When rock-salt YS (space group Fm-3m) is calculated with r²SCAN, the ħΩ_p is 6.9 eV, the root-mean-square Fermi velocity is 0.92 ×10⁶ m/s, the logarithmic moment ω_ln of the Eliashberg function is 15 meV, the Allen–Dynes root-mean-square phonon frequency ω_2 is 18 meV, the electron-phonon coupling constant λ times mean square phonon energy is 230 meV² and the energy below which phonons contribute 50% of the EPC constant λ is 13 meV.

We ran r²SCAN on Heusler ScCu₂In and found that its ħΩ_p is 5.0 eV, its root-mean-square Fermi velocity is 0.63 ×10⁶ m/s, its density of states at the Fermi level for both spins is 0.39 per eV per atom, its λ_ep is 0.29, its transport electron-phonon coupling constant is 0.32 and its λ_tr-weighted median phonon energy is 12 meV.